Relaxed structures from a DFT study of the gas-phase ligand exchange MoCp2Cl2 + BH3 → MoHCp2Cl + BH2Cl

They can include metastable forms and fragments. Learned potentials proposed many of the starting structures.

The products' complex (1 B, 10 C, 2 Cl, 13 H and 1 Mo atoms, singlet), relaxed in ωB97X-D3(BJ):
27
pbc="F F F"
Mo 0.117 -0.121 -0.225
C -0.321 1.268 -1.936
H -1.249 1.234 -2.502
C -0.053 2.124 -0.827
H -0.747 2.822 -0.364
C 1.279 1.893 -0.417
H 1.747 2.356 0.45
C 1.875 0.9 -1.247
H 2.906 0.556 -1.202
C 0.878 0.529 -2.208
H 1.023 -0.157 -3.039
C -1.45 -1.521 -1.038
H -2.206 -1.205 -1.754
C -0.143 -2.026 -1.344
H 0.259 -2.184 -2.342
C 0.521 -2.352 -0.117
H 1.506 -2.798 0
C -0.409 -2.069 0.928
H -0.217 -2.149 1.996
C -1.609 -1.568 0.377
H -2.478 -1.25 0.95
Cl 1.194 0.18 1.984
Cl -1.523 0.13 3.488
B -0.055 1.21 3.17
H -0.335 2.179 2.512
H -1.121 0.644 0.55
H 0.61 1.375 4.156

The reactants' complex (1 B, 10 C, 2 Cl, 13 H and 1 Mo atoms, singlet), relaxed in ωB97X-D3(BJ):
27
pbc="F F F"
Mo 0.294 0.438 -0.283
C -1.6 -0.742 -0.662
H -1.878 -1.598 -0.051
C -1.915 0.634 -0.439
H -2.531 1.01 0.374
C -1.342 1.423 -1.495
H -1.408 2.502 -1.624
C -0.744 0.507 -2.403
H -0.179 0.776 -3.291
C -0.892 -0.8 -1.896
H -0.47 -1.704 -2.331
C 1.862 1.076 1.2
H 2.902 1.033 0.885
C 0.968 2.179 0.989
H 1.217 3.131 0.527
C -0.292 1.775 1.49
H -1.192 2.386 1.487
C -0.179 0.444 2.02
H -0.982 -0.16 2.439
C 1.155 0.038 1.873
H 1.542 -0.948 2.121
Cl 1.639 -1.596 -0.577
Cl 2.011 1.291 -1.782
B 0.612 -3.111 0.268
H 1.465 -3.955 0.405
H -0.244 -3.382 -0.547
H 0.182 -2.644 1.303
